Computed values

With r2SCAN+rVV10, we obtain for the MgGa2SnN4(111) surface (space group I-42m, no. 121) (remark: may be polar) a surface energy γ of 2.45 J/m^2.

With DFT (r2SCAN), we obtain for the KLaSe2(10-14) surface (space group R-3m, no. 166) a surface energy γ of 0.37 J/m^2.

Calculations on the Os2TaAl(221) surface (space group Fm-3m, no. 225) with DFT (r2SCAN) yield a surface energy γ of 3.53 J/m^2.

With DFT (r2SCAN), we obtain for the CoAl2(110) surface (space group Fd-3m, no. 227) (non-spin-polarized) a surface energy γ of 1.99 J/m^2.

Calculations on the Ta4Nb4Ru(332) surface (space group I4/mmm, no. 139) with r2SCAN+rVV10 yield a surface energy γ of 3.13 J/m^2.

With DFT (r2SCAN), we obtain for the CdBeSe2(010) surface (space group Pna21, no. 33) a surface energy γ of 0.37 J/m^2.

Calculations on the Ba(BF4)F(111) surface (space group P21/m, no. 11) with DFT (r2SCAN) yield a surface energy γ of 0.29 J/m^2.

Calculations on the (031) surface of Fe5Pd (space group Cmmm) with DFT (r2SCAN) yield a surface energy γ of 2.23 J/m^2.

With DFT (r2SCAN), we obtain for the SrNdAlO4(101) surface (space group I4mm, no. 107) a surface energy γ of 1.56 J/m^2.

Calculations on the Er6Ni2Sn(101) surface (space group Immm, no. 71) (non-spin-polarized) with DFT (r2SCAN) yield a surface energy γ of 1.16 J/m^2.

Calculations on the Cu2Ga2Se3S(001) surface (space group C2, no. 5) with r2SCAN+rVV10 yield a surface energy γ of 0.65 J/m^2.

Calculations on the Zn4MnSe4S(010) surface (space group Imm2, no. 44) with DFT (r2SCAN) yield a surface energy γ of 0.41 J/m^2.

Calculations on the Tl2Cu2SnTe4(100) surface (space group Fmm2, no. 42) with DFT (r2SCAN) yield a surface energy γ of 0.19 J/m^2.

Calculations on the A15 Mo3Al(221) surface (space group Pm-3n, no. 223) with DFT (r2SCAN) yield a surface energy γ of 3.23 J/m^2.

With DFT (r2SCAN), we obtain for the (01-18) surface of ThSc2Co9 (space group R-3m) a surface energy γ of 1.99 J/m^2.

Calculations on the Ti8C4N3(001) surface (space group C2/m, no. 12) with DFT (r2SCAN) yield a surface energy γ of 1.79 J/m^2.